compound  space group  case  functional  theoretical direct band gap [eV]
CrCl2  Pnnm  -  AM05  1.16
K2Sn2S5  C2/c  based on the r²SCAN-rVV10 crystal structure  HISS  2.99